DFT results

When migration of the chlorine interstitial in 4H-SiC (path: the lowest for long-range travel within one plane, charge +1) is calculated with r2SCAN (remark: a rival form or path lies close; not checked against measurements), the diffusion barrier at -1.5% volume change under isotropic (hydrostatic) strain is 2.026 eV, the diffusion barrier at +1.5% volume change under isotropic (hydrostatic) strain is 1.933 eV, the migration energy at -2% biaxial strain in the (001) plane is 2.628 eV, the migration energy at +2% biaxial strain in the (001) plane is 1.303 eV, the lowest migration barrier over all orientations with uniaxial stress along [100] giving -1% strain is 2.011 eV and the lowest migration barrier over all orientations with uniaxial stress along [100] giving +1% strain is 1.795 eV. When the gas-phase reaction Si(NMe2)3(NEt2) → Si(NMe2)2(NEt2) + NMe2 is calculated with a collision-limit estimate on r²SCAN-D4//PBE0-D3(BJ) (remark: not checked against measurements), the log10 of an upper bound on the high-pressure rate constant in s⁻¹ at 200 °C is -19.8, the log10 of an upper bound on the high-pressure rate constant in s⁻¹ at 300 °C is -12.7 and the log10 of an upper bound on the high-pressure rate constant in s⁻¹ at 400 °C is -7.8. When the reaction O-InMe2* + H2O → O-InMe(OH)* + CH4 (co-reactant's ligand exchange; following O-H* + InMe3 → O-InMe2* + CH4; the grafted In is bonded to one O and one OH of the surface) on α-cristobalite SiO2(101) with 4.9 single silanols per nm² (1.63 nm² cell) is calculated with RPBE//r²SCAN+rVV10 (remark: not checked against measurements), the binding energy before reaction (negative if bound) is -0.39 eV, the reaction energy from separated reactants to separated products is -0.98 eV, the reaction energy from separated reactants to adsorbed products, before desorption is -0.84 eV and the energy needed to release the adsorbed product into the gas phase is -0.13 eV. When the etch reaction NiCl2(s) + 2 C2H6(g) → Ni(C2H5)2(g) + 2 HCl(g) of NiCl2(s) in R-3m is calculated with rev-vdW-DF2//r²SCAN+rVV10 (remark: only r2SCAN+rVV10 has a lab check's verdict), the net reaction energy per atom removed is 4.41 eV. We ran r²SCAN+rVV10 on the reaction TiCl4 → TiCl3* + Cl* on bare ruthenium(0001) (surface cell area 1.01 nm²) (remark: other bonds change too) and found that its dTS(Ti–Cl) of the bond cleaved in the reaction is 3.26 angstrom, its TS imaginary frequency (lower bound) is 80 cm^-1 and its ΔE_ZPE of the transition state with respect to the isolated reactants is -0.01 eV. When the gas-phase dissociative electron attachment e⁻ + PhSH → C6H5S (SMILES [S]c1ccccc1) + H⁻ (parent molecule: benzenethiol) is calculated with r²SCAN-D4//ωB97X-D3(BJ) (remark: not checked against measurements), the thermochemical threshold at 0 K is 2.59 eV. When shear displacement of 1/2[1-10] across the (110) slip plane in N1 Ti1 in Fm-3m, No. 225 is calculated with LDA on r²SCAN geometries (remark: not checked against measurements), the γ_usf with in-plane atomic positions held fixed and relaxation along the plane normal is 1667 mJ/m². When gaseous CHI⁻ (doublet, anion of: iodomethylene) is calculated with ωB97X-D3(BJ), the q_Hirshfeld(C) is -0.52 e, the q_Hirshfeld(H) is -0.05 e, the q_Hirshfeld(I) is -0.43 e, the Hirshfeld atomic spin population of carbon is 0.84, the Hirshfeld atomic spin population of hydrogen is 0.06 and the Hirshfeld atomic spin population of iodine is 0.10. We ran ωB97M-V/C-PCM//B3LYP-D4 on the aqueous oxidation of the Si-H bond of Si(SiH3)2(OH)-H (a cluster model of silicon) by HO2⁻ (3 further explicit waters, etchant at 1 mol/L, multistep oxidation) (remark: this method missed its lab check) and found that its free energy of the pre-reaction complex with respect to the isolated reactants at 25 °C is -18.0 kJ/mol, its activation free energy from the separated reactants to the first transition state (Si–O bond formation) at 25 °C is 7.8 kJ/mol, its ΔG(INT) vs. separated reactants (adduct, 25 °C) is -6.6 kJ/mol, its free energy of the second transition state (H–O bond forming, Si–H and O–O bonds breaking, hydrogen transfer) with respect to the isolated reactants at 25 °C is 40.6 kJ/mol and its Gibbs free energy of the product complex relative to the separated reactants at 25 °C is -449.3 kJ/mol. We ran transition-state theory with Eckart tunneling on ωB97M-V//ωB97X-D3(BJ) on the gas-phase reaction HfCpCl3 + HOSiH2OSiH2OH → Hf(OSiH2OSiH2OH)CpCl2 + HCl (second reactant: a molecular model of a pair of neighbouring silanols; surface modeled: silica) (remark: not checked against measurements; a proton relay through the neighboring OH wasn't searched, and can be far lower; another of the model's groups binds in the highest saddle, which may lie too low; overstated, as the saddle lies below the reactants) and found that its log10(k∞/cm³ molecule⁻¹ s⁻¹) at 100 °C is -13.1, its log10(k∞/cm³ molecule⁻¹ s⁻¹) at 200 °C is -14.1, its log10(k∞/cm³ molecule⁻¹ s⁻¹) at 300 °C is -14.7 and its log10(k∞/cm³ molecule⁻¹ s⁻¹) at 400 °C is -15.1. We ran rev-vdW-DF2 on the reaction Rh(C2H4)2(acac)(g) + 2 (CH3)3CNH2(g) → Rh(s) + 2 CH2CNH(g) + 2 CH2CO(g) + 9/2 C2H6(g) (acac: acetylacetonate) (remark: this method missed its lab check, putting depositions too far uphill) and found that its ΔE_elec of reaction is 4.25 eV, its ΔrG at 200 °C, pi = 1 bar for every gas is -0.65 eV, its ΔrG at 300 °C, pi = 1 bar for every gas is -1.55 eV and its ΔrG at 400 °C, pi = 1 bar for every gas is -2.43 eV. When CCHCHCHC on Al-terminated Al3Ti(110) is calculated with optB88-vdW//rev-vdW-DF2 (remark: the same calculation in rev-vdW-DF2 missed its lab check), the formation energy with CH4(g) and H2(g) as reference states is 6.14 eV. When gaseous Ni(MeCp)2⁺ (cation of: bis(methylcyclopentadienyl)nickel) is calculated with ωB97M-V//ωB97X-D3(BJ), the GS spin multiplicity is 2. We ran DD-RSH-CAM on phosphorus at an interstitial site (P_i) in ordered PbZr0.5Ti0.5O3 in R3m, No. 160 (remark: a lower state may be missing; this method missed its lab check) and found that its highest stable charge state is 5 e. When a bilayer of WSSe (Se-W-S from the bottom) on MoSSe (Se-Mo-S from the bottom) in AbA CbC stacking (stacking listed bottom to top, anions in uppercase, layers strained to a common in-plane lattice constant) is calculated with r²SCAN+rVV10 (remark: not checked against measurements), the energy difference ΔE with respect to the AbA BaB stacking order is 18.78 meV per unit cell, the d_int (distance between the layers' facing atomic planes) is 3.270 angstrom, the dipole potential step (upper vacuum relative to lower vacuum) is -1332.1 mV, the frequency of the shearing vibration between rigid layers is 12.5 cm^-1, the rigid-layer breathing mode frequency is 27.2 cm^-1 and the electron transfer from the bottom layer to the top layer is -3.78 ×10¹² cm⁻². When surface-bound Al(N(CH3)2)2Cl on Al3Ta(110) with aluminum termination is calculated with rev-vdW-DF2, the nearest-neighbour Al_ads–Ta_surf distance is 2.81 angstrom, the nearest-neighbor distance from adsorbate Al to surface Al is 2.84 angstrom, the nearest-neighbour N_ads–Al_surf distance is 2.02 angstrom, the r(Al–N) within the adsorbate is 2.02 angstrom, the r(C–N) within the adsorbate is 1.48 angstrom and the r(Al–Cl) within the adsorbate is 2.20 angstrom. When gaseous NOI (name: iodooxonitrogen) is calculated with B2GP-PLYP-D3(BJ)//ωB97X-D3(BJ) (remark: not checked against measurements; not a one-electron transition, so may not be a spectrum's first strong band), the negative-ion vertical detachment energy (ion made up of loosely held fragments) is 2.95 eV. We ran ωB97X-D3(BJ) on gaseous HfF3(NH2)⁻ (doublet, anion of: amidotrifluorohafnium) and found that its largest F–Hf–N bond angle is 135 degrees. We ran transition-state theory on r²SCAN+rVV10 on the reaction Si-CH3 + NH3 → Si-NH2 + CH4 of one molecule with one Si-CH3 bond in porous carbon-doped oxide (SiCOH) with a methyl-to-silicon ratio of 2:3 (Si27C18O45H54 supercell) (at a typical Si–C linkage of 1.83 Å, target Si bonded to 3 O and 1 C, leaving C to 3 H and 1 Si, with Si–C–X angles of 110°, 110° and 112°) (remark: not checked against measurements; the glass is a bond-switching model; no tunnelling or back reaction) and found that its decadic logarithm of the kinetic prefactor in s⁻¹ with the zero-point vibrational term at 900 °C is 11.7. We ran ωB97X-D3(BJ) on gaseous SiF3(OiPr)⁺ (doublet, cation of: trifluoro(isopropoxy)silane) and found that its largest F–Si–O bond angle is 107 degrees. We ran B3LYP-D4/C-PCM with no outer waters on the aqueous species Fe(C2F3O2)(H2O)5²⁺ (octahedral, sextet, ligand bound by 1 carboxyl O; ligand, in any protonation state: trifluoroacetate) and found that its maximum harmonic vibrational wavenumber is 3796 cm^-1. When the breaking of the Ga–O bond in the [Ga(OH)3-OSi(OH)3]⁻ cluster model of gallium silicate by aqueous OH⁻ (3 extra explicit H2O, [etchant] = 1 M, hydrolysis pathway) is calculated with LC-ωPBE-D3(BJ)/SMD//B3LYP-D4 (remark: this method missed its lab check; continuum solvation is poor at so high a charge; the metal has fewer neighbors than in many solids, so may react far more easily than its film; the metal may hold too few waters; ωB97M-V's barriers on metals are below measured ones; forms with a further bridge, which can be much lower, were left out), the activation free energy at 25 °C (largest rise from the reactants or any earlier minimum) is 41.2 kJ/mol and the log10 of the Eyring rate constant per bond (s⁻¹) at 25 °C and 1 M etchant is 5.6. When β-Ga2O3:Ta (C2/m, [Ta] = 6.3×10²⁰ cm⁻³, on 1.67% of Ga sites) (neutral dopant in a periodic supercell, site coordinated by 6 O, undoped r2SCAN lattice parameters, without SOC) is calculated with r2SCAN (remark: not checked against measurements), the total magnetization per dopant atom is 0.98 μB, the site-projected magnetic moment of Ta is 0.71 μB and the contribution of Ta's neighbours to the magnetic moment is 0.00 μB. When a silicon substitutional on tin (Si_Sn) in tetragonal rutile SnO2 (charge +1, spin 1/2, about C2v symmetry, nucleus: Si with 5 O at 1.74 to 1.82 Å, part of the defect, 2.13 Å from the atom with the most spin) is calculated with HSE06 (remark: the isotropic part lacks core polarization), the ²⁹Si principal hyperfine coupling constant (smallest in magnitude) is 8.82 MHz, the ²⁹Si A-tensor principal component of second-largest magnitude is 9.93 MHz and the ²⁹Si principal hyperfine coupling constant of largest magnitude is 9.96 MHz.